First-principles data

We ran the study of doping limits (r²SCAN, against HSE06's band edges) on Ba2CaTeO6 (Fm-3m) and found that its n-type doping limit below the conduction-band bottom is 1.40 eV and its p-type doping limit above the valence-band top is 0.81 eV. We ran r²SCAN+rVV10 on the (0001) facet of trigonal GeSb2Te4 and found that its surface energy is 0.16 J/m2. We ran r²SCAN+U on the (011) facet of iron titanium oxide (Fe2TiO5) (Cmcm) (on: cation) and found that its adsorption energy of H2O on a metal or metalloid ion is -1.09 eV. We ran DFT-r2SCAN on hafnium cobalt phosphide (Hf2CoP) (P21/m) and found that its bulk modulus is 174 GPa. When a sulfur-site vacancy in olivine-type Mg2SnS4 is calculated with r²SCAN, against HSE06's band edges, the defect's donor level, below the conduction-band bottom is 2.39 eV and the defect's deepest level, from the nearer band edge is 0.85 eV. When CuInSiTe4 (I-4) is calculated with HSE06+D3, the volume is 29.5 Å³/atom. When rubidium indium telluride (RbInTe) (Cmcm) is calculated with HSE06+D3, the magnetic moment is 0.00 μB/atom. When hexagonal Pd2Ge (P-62m) is calculated with DFT-r2SCAN, the density is 10.50 g/cm³, the energy above competing phases is -65 meV/atom, the cohesive energy is 4.55 eV/atom and the states at Fermi level is 0.21 per eV per atom. In experiments on it, the density is 10.69 g/cm³ (Fe2P type, X-ray density).